DFT results

When NaMgBO₃ in C2/c is calculated with HSE06, the net moment is 0.00 μB per atom.

We ran r2SCAN (on a learned potential's structures, which DFT didn't relax again where its forces were small, with any size correction from that potential's own relaxations) on normal spinel MgAl₂O₄ (ion: Cu, by: interstitial, directions: 1) and found that its migration barrier for interstitial Cu along the easiest path is 0.18 eV.

When Li₃SbS₄ in Pmn2₁ is calculated with derived from HSE06, and from the study of self-trapping (r2SCAN, with the carrier's self-interaction removed), with any spin-orbit correction, the theoretical band gap, with any spin-orbit shift, less the depth of the self-trapped hole's level is 2.10 eV.

We ran r2SCAN on a neutral nitrogen-site vacancy (V(N)) in HfZr₄N in C2/c and found that its energy of a vacancy of the most electronegative element is 4.03 eV and its change of the net moment by a vacancy is 0.00 μB.

When Sc₅TiN₄ in C2/m is calculated with r2SCAN, the net moment is 0.00 μB per atom.

When a neutral sulfur-site vacancy (V(S)) in Bi₂TeS₅ in Cmcm (sulfur chemical potential at its upper limit) is calculated with r2SCAN+rVV10, the defect formation energy is 0.45 eV.

We ran r2SCAN+rVV10 on the (102) surface of AgCd₂InSe₄ in I-42m and found that its surface energy is 0.49 J/m².

When Ba₂LaInSe₅ in Cmc2₁ is calculated with HSE06, the theoretical band gap is 1.92 eV.

We ran G0W0 with the Wannier-Mott model (from r2SCAN) on Ba4Hf3S10 in I4/mmm (remark: with the binding by the Wannier-Mott model) and found that its energy of the lowest direct exciton by G0W0 and the Bethe-Salpeter equation is 2.11 eV.

When Pb31VSe32 in I4/mmm is calculated with r2SCAN+rVV10, the bulk modulus is 54 GPa.

We ran r2SCAN on the (10-11) surface of AuSiP in R3m (remark: may be polar) and found that its surface energy is 1.14 J/m².

When monoclinic SrCrO₄ is calculated with r2SCAN, the shear modulus is 29 GPa and the Young's modulus is 74 GPa.

We ran r2SCAN+rVV10 on MgHg₂Cd₂Se₅ in I-4m2 and found that its volume is 28.1 Å³ per atom.

When the (201) surface of Mn2Al2Sb in C2/m is calculated with r2SCAN, the surface energy is 0.89 J/m².

We ran r2SCAN+rVV10 on C₆N₄ in P2₁/c and found that its density is 1.43 g/cm³, its energy above competing phases is 670 meV/atom and its cohesive energy is 5.89 eV/atom.

When the (11-20) surface of Sr9Pb3O2 in P-3m1 is calculated with r2SCAN, the surface energy is 0.56 J/m².

When Cu₂HgSiTe₂Se₂ in C2 is calculated with HSE06+D3, the volume is 24.1 Å³ per atom.

We ran r2SCAN+rVV10 on La2Zn5Sn in Cmcm and found that its elongation of the equilibrium shape is 1.01, its flatness of the equilibrium shape is 1.06, its mean surface energy of the equilibrium shape is 1.236 J/m², its formation energy of a 5 nm particle is -0.317 eV per atom and its sphericity of the equilibrium shape is 0.96.

When V₆SnSi in Pm-3 is calculated with r2SCAN, the density is 6.75 g/cm³, the energy above competing phases is 48 meV/atom, the cohesive energy is 4.77 eV/atom and the states at Fermi level is 1.05 per eV per atom.

When the (217) surface of Ta₃Mo₄ in I4/mmm is calculated with r2SCAN, the surface energy is 3.25 J/m².

When Au9Ge2O8(NO3) in P1 is calculated with r2SCAN, the net moment is 0.00 μB per atom.

When GeSeS in P2₁/c is calculated with r2SCAN+D4, the shear modulus is 10 GPa and the Young's modulus is 24 GPa.

We ran the study of a defect (r2SCAN, against HSE06's band edges) on magnesium in an interstitial position (Mgᵢ) in Ga₂Al₄O₉ in P-3c1 and found that its defect's formation energy in mid-gap, under the growth that favours it is 3.30 eV and its interstitial's formation energy in mid-gap, from its element is 0.27 eV.

When the (001) surface of ZrNb in P4/nmm is calculated with r2SCAN, the adsorption energy of F by r2SCAN is -2.513 eV.

We ran r2SCAN on the (10-1) surface of Cu₂ZnGeTe₂S₂ in C2 and found that its surface energy is 0.42 J/m².

When the (10-11) surface of Nb₂Ni₃Ga in P6₃/mmc is calculated with r2SCAN, the work function is 3.98 eV.

When AuGa₂ in Fm-3m is calculated with r2SCAN, the bulk modulus is 88 GPa.

We ran r2SCAN+rVV10 on the (110) surface of Mg₃ZnSe₄ in P-43m and found that its semilocal electron affinity is 3.65 eV and its semilocal ionisation energy is 6.44 eV.

When Y₄Ni₄Ga in C2/m is calculated with r2SCAN, the bulk modulus is 89 GPa.

We ran the study of adsorption in HSE06+D4 (starting from r2SCAN's structures) on the (110) surface of Rb2NiO2 in I4/mmm and found that its adsorption energy of H by HSE06+D4 is -0.46 eV.

We ran r2SCAN on the (10-11) surface of VAl₅ in P6₃22 and found that its surface energy is 1.43 J/m².

When Nb4ZnC2 in P63/mmc is calculated with r2SCAN, the volume is 14.4 Å³ per atom.